formula  space group  theory  result
RbBe2Br5 (rubidium beryllium bromide)  C2, no. 5  r²SCAN+rVV10  formation energy -1.39 eV per atom
Na3Tl3SnO8 (sodium thallium tin oxide)  R-3m, no. 166  r2SCAN  formation energy -1.33 eV per atom
KGdCl4 (potassium gadolinium chloride)  P-1, no. 2  r²SCAN+rVV10  occupation n_3p per K atom 6.0; barycentre of the filled part of the K 3p band referenced to the valence band edge Ev -11.07 eV; occupation n_5d per Gd atom 1.6; occupation n_4f per Gd atom 7.1; barycentre of the filled part of the Gd 4f band referenced to the valence band edge Ev -3.20 eV; occupation n_3p per Cl atom 5.5
ordered YSn0.5Si0.5  Amm2, no. 38  r2SCAN  imaginary part of the interband dielectric function at 0.5 eV 8.9; imaginary part of the interband dielectric function at 0.75 eV 23; imaginary part of the interband dielectric function at 1 eV 23; imaginary part of the interband dielectric function at 1.25 eV 14; imaginary part of the interband dielectric function at 1.5 eV 13; imaginary part of the interband dielectric function at 2 eV 12